LiNbO3-type ZnSnO3 [R3c] was studied in r2SCAN+D3(BJ), where its εs equals 15.
the ruthenium cobalt nickel silicide RuCo2NiSi8 [P4/mmm] was studied in r2SCAN meta-GGA, where its volume per atom equals 13 Å^3/atom.
Au3Pd2 intermetallic [I4/mmm] was studied in DFT (PBEsol), where its Hill shear modulus equals 44.64 GPa, its isotropic Young's modulus in the Voigt–Reuss–Hill (VRH) scheme equals 124.1 GPa, its elastic constant C11 equals 251.1 GPa, its elastic constant C12 equals 137.1 GPa, its elastic constant C13 equals 173.8 GPa and its elastic constant C33 equals 218.8 GPa.
the mercury vanadium oxide HgV2O6 [C2/m] was studied in r2SCAN meta-GGA (remark: doubtful), where its calculated band gap equals 2.7 eV.
KCdSbBrF5 [P1] was studied in DFT (PBEsol), where its formation energy equals -2.1 eV atom⁻¹.
Within HSE06 hybrid DFT, RaB2H6 [R3m] (remark: doubtful: it includes the strain energy of another functional's geometry) is found to have a formation energy of -0.4 eV atom⁻¹.
Cs3WO3F3 [R3] was studied in DFT (PBEsol) (remark: without LO-TO splitting), where its ω_max(Γ) equals 893 cm-1.
Within GFN1-xTB (tight binding), B2NP [P3m1] (+3% biaxial strain parallel to (11-20)) is found to have a calculated band gap of 0.4 eV.
Within r2SCAN meta-GGA, the calcium lanthanum telluride CaLa2Te3 [P-3m1] (+1.8% [0001]/[1-100] shear strain) is found to have an average nearest-neighbor distance ⟨dNN⟩ of 3.162 Å, a min. La–1NN distance of 3.170 Å and a largest La–ligand distance in the first coordination shell of 3.332 Å.
the aluminum platinum silicide AlPt2Si2 [C2/m] was studied in DFT (PBEsol), where its volume per atom equals 16 Å^3/atom.
Within DFT-LDA, LaAsO3 [R3m] is found to have a volume per atom of 19 Å^3/atom.
Within HSE06 hybrid DFT, the titanium tantalum vanadium carbide Ti2TaVC4 [R-3m] is found to have a formation energy of -0.9 eV atom⁻¹.
Within HSE06 hybrid DFT, delta-AuSn [P63/mmc] (+2.4% biaxial strain in the (0001) plane, other dimensions held) is found to have a density of electronic states g(E) within roughly 0.2 eV on either side of the Fermi level of 0.329 states/eV per atom, an average Fermi velocity of 11.50 10⁵ m/s and a half-trace of the in-plane stress tensor (compression negative) of 3.486 GPa.
TiPtPd intermetallic [P4/nmm] was studied in DFT (PBEsol), where its lowest zone-center optical phonon frequency (negative if imaginary) equals 77.65 cm-1.
C2Br4S2 [P2_1/c] (keeping the C2Cl4S2 lattice) was studied in r2SCAN+D3(BJ), where its calculated band gap equals 2.6 eV.
In3GaP3As [Pm] (-2.25% biaxial strain in the (001) plane) was studied in DFT-LDA, where its energy difference ΔE with respect to the unstrained lattice equals 11.00 meV/atom and its half-trace of the in-plane stress tensor (compression negative) equals -3.217 GPa.
the zirconium molybdenum phosphide ZrMoP [P-62m] was studied in PBEsol+DMFT, where its largest persistent d-electron local moment in the paramagnet equals 0.042 μB, its highest instantaneous on-site magnetic moment of the d electrons equals 1.714 μB and its quasiparticle mass enhancement equals 1.086.
Within optB86b-vdW, Ta3Nb4 intermetallic [I4/mmm] (-0.75% biaxial strain parallel to (110)) is found to have a density of electronic states g(E) within roughly 0.2 eV on either side of the Fermi level of 1.510 states/eV per atom.
PtZn2Au intermetallic [P4/mmm] was studied in r2SCAN+rVV10+SOC (remark: doubtful: it includes the strain energy of another functional's geometry), where its energy relative to the composition-weighted average of PtAu3 and PtZn3 in their P4/mmm forms equals -236.4 meV/atom.
Ca2Mg3Pd2 intermetallic [C2/m] (+1% biaxial strain parallel to (001)) was studied in vdW-DF-C09, where its calculated band gap equals 0.0 eV.
Hf4SnC2Se [P-6m2] was studied in r2SCAN meta-GGA, where its formation energy equals -1.1 eV atom⁻¹.
Within r2SCAN+D3(BJ), CsGeSbBr6 [P312] (remark: without LO-TO splitting) is found to have an ω_max(Γ) of 192 cm-1.
MgAg2SiS4 [P-42m] was studied in DFT (PBEsol), where its formation energy equals -0.6 eV atom⁻¹.
Within r2SCAN+D3(BJ), the hafnium titanium tin sulfide HfTiSnS6 [R3] is found to have a direction-averaged hole mass mh (harmonic mean) of 0.767 m0.
Within r2SCAN meta-GGA, CaMgPt2Al intermetallic [I-4m2] is found to have an electron-phonon resistivity at 300 K of 10 μΩ·cm.
CdBi2SiN4 [I-42m] (under an applied pressure of 10 GPa) was studied in HSE06 hybrid DFT, where its lowest zone-center optical phonon frequency (negative if imaginary) equals -67.77 cm-1.
MoNi intermetallic [Pmma] was studied in HSE06 hybrid DFT, where its density of electronic states g(E) within roughly 0.2 eV on either side of the Fermi level equals 0.614 states/eV per atom.
TaSnS3Se [P3m1] was studied in HSE06+D3(BJ), where its calculated band gap equals 0.0 eV.
VTaCSe2 [P3m1] was studied in HSE06+D3(BJ), where its volume per atom equals 15 Å^3/atom.
rock-salt TiN [Fm-3m] (-1% biaxial strain in the (111) plane) was studied in HSE06 hybrid DFT, where its lowest zone-center optical phonon frequency (negative if imaginary) equals 561.6 cm-1.
Within DFT (PBEsol), L12 TiIr3 [Pm-3m] is found to have a density of electronic states g(E) within roughly 0.2 eV on either side of the Fermi level of 0.666 states/eV per atom and an average Fermi velocity of 4.910 10⁵ m/s.
HfPdAgCd intermetallic [F-43m] was studied in HSE06 hybrid DFT, where its calculated band gap equals 0.0 eV.